Calculated properties

Formula & Space group & System & Functional & Remark & Result \\
\hline
PtRh & No. 166 & -4.5% equibiaxial strain in (10$\bar{1}$0), other strain components zero & SevenNet-l3i5 (machine-learned potential) & - & energy relative to the unstrained cell 135.2 meV/atom; mean in-plane stress, positive in tension -36.95 GPa \\
ordered TiGaSn$_{0.5}$Ge$_{0.5}$ & P4mm, No. 99 & -3.6% biaxial strain in the (001) plane & MACE-MPA-0 (machine-learned potential) & - & energy relative to the unstrained cell 23.53 meV/atom; mean in-plane stress, positive in tension -6.171 GPa \\
Li2LuCl5 & I4/m & -2.25% uniaxial strain along [110] & MACE-MPA-0+D3(BJ) (machine-learned potential) & - & energy relative to the unstrained cell 1.030 meV/atom; uniaxial stress, positive in tension -0.617 GPa \\
MoSTe & - & isolated sheet, biaxially strained in plane by -1.5% & Stillinger-Weber (force field) & - & energy relative to the unstrained cell 4.772 meV/atom; mean in-plane stress, positive in tension -1.609 N/m \\
InN & - & +0.5% biaxial strain parallel to (0001) & MACE-MPA-0 (machine-learned potential) & - & energy relative to the unstrained cell 0.560 meV/atom; mean in-plane stress, positive in tension 1.102 GPa \\
CoNi3Ge2Si2 & Pmm2 & -2.4% uniaxial strain along [010] & r2SCAN & doubtful: the k-mesh, or the interpolation on it, may be too coarse & energy relative to the unstrained cell 0.161 meV/atom \\
F$_{3}$In & No. 221 & -2% biaxial strain parallel to (110) & PBE & - & energy relative to the unstrained cell 7.136 meV/atom; mean in-plane stress, positive in tension -2.893 GPa \\
MgO & - & +1.6% biaxial strain parallel to (111) & PBEsol & - & energy relative to the unstrained cell 5.635 meV/atom; mean in-plane stress, positive in tension 5.847 GPa \\
BrCdHgP & No. 25 & +0.5% [010] uniaxial strain & MACE-MPA-0 (machine-learned potential) & - & energy relative to the unstrained cell 0.156 meV/atom; uniaxial stress, positive in tension 0.324 GPa \\
HfO$_{2}$ & No. 29 & -3.6% biaxial strain parallel to (001) & RPBE & - & energy relative to the unstrained cell 42.35 meV/atom; mean in-plane stress, positive in tension -17.11 GPa \\
TiW3C2N2 & P3m1 & +1.6% uniaxial strain along [1-100], other dimensions held & PET-OMAD-S (machine-learned potential) & - & energy relative to the unstrained cell 4.537 meV/atom; uniaxial stress, positive in tension 8.822 GPa \\
B$_{2}$La & No. 191 & +3% biaxial strain parallel to (11$\bar{2}$0) & PBEsol & doubtful & energy relative to the unstrained cell 12.76 meV/atom \\